First-principles data

[harmonic transition-state theory on rev-vdW-DF2] elementary step H2(ads) + Cl(ads) → HCl(ads) + H(ads) on Rh(111) (remark: this method missed its lab check on barriers; only an estimate, as no saddle converged): log10 of the forward rate constant in site⁻¹ s⁻¹ at 200 °C and unit coverages = -1.7, log10 of the forward rate constant in site⁻¹ s⁻¹ at 300 °C and unit coverages = 0.9, log10 of the forward rate constant in site⁻¹ s⁻¹ at 400 °C and unit coverages = 2.6, log10 of the reverse rate coefficient in s⁻¹ per surface site at 300 °C, for unit coverages of the reacting species = 8.2
[harmonic transition-state theory on optB88-vdW//rev-vdW-DF2] CHCHCHC(a) → CCHCHC(a) + H(a) on the Ru(10-11) facet (remark: the same calculation in rev-vdW-DF2 missed its lab check on barriers): base-10 logarithm of the forward reaction rate constant in s⁻¹ at 200 °C = 9.4, base-10 logarithm of the forward reaction rate constant in s⁻¹ at 300 °C = 10.1, base-10 logarithm of the forward reaction rate constant in s⁻¹ at 400 °C = 10.6, log10 of the reverse rate coefficient in s⁻¹ per surface site at 300 °C, for unit coverages of the reacting species = 6.1
[harmonic transition-state theory on optB88-vdW//rev-vdW-DF2] the reaction MoOCl* → MoO* + Cl* on Mo/N-terminated β-Mo2N(001) (remark: the same calculation in rev-vdW-DF2 missed its lab check on barriers; the saddle has no imaginary mode on a rigid slab): base-10 logarithm of the forward reaction rate constant in s⁻¹ at 200 °C = 2.0, base-10 logarithm of the forward reaction rate constant in s⁻¹ at 300 °C = 4.0, base-10 logarithm of the forward reaction rate constant in s⁻¹ at 400 °C = 5.3, log10 of the reverse rate coefficient in s⁻¹ per surface site at 300 °C, for unit coverages of the reacting species = 11.2
[harmonic transition-state theory on optB88-vdW//rev-vdW-DF2] the reaction CH2OH* → CH2* + OH* on Al-terminated θ-CuAl2(001) (remark: the same calculation in rev-vdW-DF2 missed its lab check on barriers): base-10 logarithm of the forward reaction rate constant in s⁻¹ at 200 °C = 9.2, base-10 logarithm of the forward reaction rate constant in s⁻¹ at 300 °C = 10.0, base-10 logarithm of the forward reaction rate constant in s⁻¹ at 400 °C = 10.5, log10 of the reverse rate coefficient in s⁻¹ per surface site at 300 °C, for unit coverages of the reacting species = -8.5
[harmonic transition-state theory on RPBE//rev-vdW-DF2] the reaction OH* → H* + O* on Mo(110) precovered with 8.0 O per nm², 1.12 nm² cell (remark: the layer rearranges into a higher form than its reference, and a lower one may exist): base-10 logarithm of the forward reaction rate constant in s⁻¹ at 200 °C = 1.9, base-10 logarithm of the forward reaction rate constant in s⁻¹ at 300 °C = 3.9, base-10 logarithm of the forward reaction rate constant in s⁻¹ at 400 °C = 5.3, log10 of the reverse rate coefficient in s⁻¹ per surface site at 300 °C, for unit coverages of the reacting species = -1.6
[harmonic transition-state theory on RPBE//rev-vdW-DF2] Al(Me-amd)(CH3)2* → Al(CH3)2* + Me-amd* on Al/Ni-terminated NiAl(110), Me-amd: N,N'-dimethylacetamidinate (remark: the reactant is unbound in this method, so this means little): base-10 logarithm of the forward reaction rate constant in s⁻¹ at 200 °C = 10.4, base-10 logarithm of the forward reaction rate constant in s⁻¹ at 300 °C = 10.9, base-10 logarithm of the forward reaction rate constant in s⁻¹ at 400 °C = 11.3
[harmonic transition-state theory on r2SCAN+rVV10//rev-vdW-DF2] SiH2F(ads) → SiH2(ads) + F(ads) on Si-terminated IrSi(011) (axes b < a < c) (remark: the same calculation in rev-vdW-DF2 missed its lab check on barriers; the saddle has no imaginary mode on a rigid slab): base-10 logarithm of the forward reaction rate constant in s⁻¹ at 200 °C = 8.8, base-10 logarithm of the forward reaction rate constant in s⁻¹ at 300 °C = 9.4, base-10 logarithm of the forward reaction rate constant in s⁻¹ at 400 °C = 9.9, log10 of the reverse rate coefficient in s⁻¹ per surface site at 300 °C, for unit coverages of the reacting species = 6.2
[harmonic transition-state theory on r2SCAN+rVV10//rev-vdW-DF2] SiClCH2CHCH2* → SiCH2CHCH2* + Cl* on Ni/Si-terminated NiSi(111) (remark: the same calculation in rev-vdW-DF2 missed its lab check on barriers; the surface itself rearranges): base-10 logarithm of the forward reaction rate constant in s⁻¹ at 200 °C = 10.2, base-10 logarithm of the forward reaction rate constant in s⁻¹ at 300 °C = 10.6, base-10 logarithm of the forward reaction rate constant in s⁻¹ at 400 °C = 10.9
[harmonic transition-state theory on RPBE//rev-vdW-DF2] reaction Ti(N(CH3)2)(NH2)(Cp)* → Ti(NH2)(Cp)* + N(CH3)2* on N/Ti-terminated TiN(100): base-10 logarithm of the forward reaction rate constant in s⁻¹ at 200 °C = -1.4, base-10 logarithm of the forward reaction rate constant in s⁻¹ at 300 °C = 1.1, base-10 logarithm of the forward reaction rate constant in s⁻¹ at 400 °C = 2.9, log10 of the reverse rate coefficient in s⁻¹ per surface site at 300 °C, for unit coverages of the reacting species = 4.3
[harmonic transition-state theory on r2SCAN+rVV10//rev-vdW-DF2] Ta(NH2)F2* → Ta(HF)(NH)F* on the N-terminated ε-TaN(10-11) surface (remark: the same calculation in rev-vdW-DF2 missed its lab check on barriers): base-10 logarithm of the forward reaction rate constant in s⁻¹ at 200 °C = -9.7, base-10 logarithm of the forward reaction rate constant in s⁻¹ at 300 °C = -5.6, base-10 logarithm of the forward reaction rate constant in s⁻¹ at 400 °C = -2.7, log10 k_r (s⁻¹) for the reverse reaction at 300 °C = 8.0
[harmonic transition-state theory on RPBE//rev-vdW-DF2] the reaction TiCl4* → TiCl3* + Cl* on Al-terminated γ-TiAl(110): base-10 logarithm of the forward reaction rate constant in s⁻¹ at 200 °C = 8.5, base-10 logarithm of the forward reaction rate constant in s⁻¹ at 300 °C = 9.4, base-10 logarithm of the forward reaction rate constant in s⁻¹ at 400 °C = 10.0, log₁₀ of the surface reaction probability per collision from the gas phase at 300 °C = 0.0
[harmonic transition-state theory on RPBE//rev-vdW-DF2] elementary step Al(N(CH3)2)(C2H5)* ⟶ Al(C2H5)* + N(CH3)2* on Al/Sc-terminated Al3Sc(111) (remark: the saddle has no imaginary mode on a rigid slab): base-10 logarithm of the forward reaction rate constant in s⁻¹ at 200 °C = 7.7, base-10 logarithm of the forward reaction rate constant in s⁻¹ at 300 °C = 8.8, base-10 logarithm of the forward reaction rate constant in s⁻¹ at 400 °C = 9.5, log10 of the reverse rate coefficient in s⁻¹ per surface site at 300 °C, for unit coverages of the reacting species = 11.0